formula	space group	system	method	remark	result
a-HfO2 with F coverage of 6.7 nm⁻²	-	surface Hf atom (bonded to 6 O, and to Cl of the adsorbate; 3.5 Å below the adsorbate-free surface's top heavy atom) beside reacted Si2Cl6 (split into Cl5FSi2 (with F from the slab, on Hf) and Cl (on Hf)), 0.84 nm⁻² coverage	r2SCAN on r2SCAN+rVV10 geometries	one small patch, and a learned potential made the glass; the surface is metastable, as it has a lower form; other products may be lower	Bader charge on Hf in the ground state 2.61 e; Bader charge on Hf in the core-hole state, including the charge of the hole 2.74 e
HfSiO4	I4_1/amd	complex formed by H at an interstitial site and a missing Hf atom, charge -1, atom: Hf with 7 O at 1.97 to 2.22 Å, 3.6 Å from the defect	r2SCAN	-	ground-state Bader charge of Hf 2.71 e; Hf Bader charge variation ΔQ with respect to the perfect lattice -0.03 e